MgZrIrCo [F-43m] (+3% biaxial strain in the (110) plane, other dimensions held) was studied in MACE-MPA-0 (machine-learned potential) (remark: without LO-TO splitting), where its highest optical phonon frequency at Γ equals 280 cm⁻¹.
Within HSE06, A15 Mo3Sn [Pm-3n] (-0.8% biaxial strain in the (110) plane) (remark: without LO-TO splitting) is found to have a highest optical phonon frequency at Γ of 259 cm⁻¹.
Within PBEsol, RbTlBa2Cl6 [R3] (remark: without LO-TO splitting) is found to have a highest optical phonon frequency at Γ of 211 cm⁻¹.
Within r2SCAN, cubic Ca6Ge2O [Fm-3m] (on the lattice of Ca6Sn2O) (remark: without LO-TO splitting) is found to have a highest optical phonon frequency at Γ of 324 cm⁻¹.